DFT results

## NiSi/Si(110), with Ge segregated at the interface
DFT (r2SCAN) results
interface energy E_int: 1.31 J m-2

## InAs/In0.75Al0.1875Ga0.0625As on AlSb(001)
HSE06 + SOC results
CBM of In0.75Al0.1875Ga0.0625As relative to InAs: 0.214 eV
VBM of InAs relative to In0.75Al0.1875Ga0.0625As: 0.016 eV
calculated bandgap of InAs: 0.175 eV
calculated bandgap of In0.75Al0.1875Ga0.0625As: 0.406 eV

## amorphous ZrO2/crystalline Pt3Al interface, with 7 O/nm² at the interface
DFT (r2SCAN) results
remark: a learned potential made the glass; this method failed its lab check
eWF: 5.623 eV

## Pnma SnS(100)/P21/c As2Se3(010) interface
r2SCAN+rVV10 with HSE06 band edges results
VBM of SnS relative to As2Se3: 0.89 eV

## P6222 NbSi2(0001) on a P-1 In4Sn3O12(001) substrate
r2SCAN+rVV10 results
shortest interfacial contact distance: 1.69 angstrom
interfacial dipole energy: -1.30 eV

## crystalline HfAlN2 on amorphous HfO2
DFT (r2SCAN) results
remark: a learned potential made the glass
Φm of the separated electrode: 3.318 eV
work of separation W_sep without relaxation: 3.645 J m-2

## Fm-3m LaMg3(100) on a Fm-3m PaAs(100) substrate
r2SCAN+rVV10 results
W_sep: 1.40 J m-2
shortest interfacial contact distance: 2.72 angstrom
work function difference (LaMg3 minus PaAs): -0.09 eV

## V on InAlAs2(001)
DFT (r2SCAN) results
interface energy E_int: 0.27 J m-2

## P4/mbm RbAlF4(100)/P4bm Ba2TiSi2O8(110) interface
r2SCAN+rVV10 with HSE06 band edges results
VBM of RbAlF4 relative to Ba2TiSi2O8: -2.49 eV
CBM of RbAlF4 relative to Ba2TiSi2O8: 1.31 eV

## V3Ge/ZnO(10-10)
DFT (r2SCAN) results
interface energy E_int: -0.40 J m-2

## P63/mmc C(0001) on a P212121 GeF2(011) substrate
r2SCAN+rVV10 results
shortest interfacial contact distance: 3.10 angstrom
interfacial dipole energy: -0.20 eV

## P-4m2 InGaP2(112) [zincblende (110)] on P-4m2 Si3Ge(112) [diamond structure (110)]
r2SCAN+rVV10 with HSE06 band edges results
remark: not checked against measurements
VBM of InGaP2 relative to Si3Ge: -0.47 eV
CBM of InGaP2 relative to Si3Ge: 0.49 eV

## Na(110) coating on AlN(10−10)
r2SCAN+rVV10 results
remark: this method failed its lab check
W_sep: 0.97 J m-2
min(W_sep, 2γ_metal): 0.53 J m-2
angle of contact: 0 °

## Ga_Si substitutional impurity at the NiSi(101)∥Si(111) interface, 1.95 × 10¹⁴ atoms per square centimeter
DFT (r2SCAN) results
remark: an idealized interface; this method failed its lab check
energy of the substitutional solute deep inside the Si region, relative to the primary interface site: 0.98 eV
energy for Si-site substitution in the sixth atomic plane of Si with respect to the main interfacial site: 0.94 eV
ΔE (substituting for Si in Si atomic layer 3, relative to the main interface site): 0.76 eV
energy difference ΔE for Si-site substitution in the first Si atomic layer, measured from the main interface site: 0.60 eV
energy of the Si-site substitutional defect in the first atomic layer on the NiSi side, relative to the primary interface site: 0.00 eV
E_rel (Si site, NiSi atomic layer 2, main interface site = 0): 0.20 eV

## R3m NiS(02-21)/Fd-3m Ge(110)
r2SCAN+rVV10 with HSE06 band edges results
remark: this method failed a lab check: a barrier's change between two metals on one substrate
n-type barrier height: 0.74 eV
p-type barrier height: -0.07 eV

## R-3m Sb(0001) on a F-43m GaSb(111)A substrate
r2SCAN+rVV10 results
remark: this method failed a lab check: work of separation
W_sep: 0.61 J m-2